DFT results

formula & theory & remark & ΔE$_{diss}$(0 K) [eV] \\
\hline
gas-phase dissociation BMe2(OMe)⁺ → BMe2⁺ + OCH3 & ωB97M-V//ωB97X-D3(BJ) & not checked against measurements & 2.15 \\